First-principles data

| formula | space group | case | method | result |
|---|---|---|---|---|
| BaLi4Sb2 | R-3m | - | PET-MAD-S 1.6 (machine-learned potential) | incompressibility 29 GPa |
| TiCoRhSi | Cmmm | +2% biaxial strain in the (001) plane, other dimensions held | DFT (r2SCAN) | DOS near E_F (about ±0.4 eV) 0.601 states/eV per atom; ΔE vs. the undeformed cell 15.69 meV/atom; direction-averaged in-plane stress σ_ip (positive for tension) 9.942 GPa |